Calculated properties

r2SCAN+D3(BJ) gives monoclinic Al2InSe2S2 (space group Cm) (remark: doubtful: the cell and its end members may not have kept one structure) an energy of mixing from In3Se2S2 and Al3Se2S2 in the C2/m structure of 38.69 meV/atom.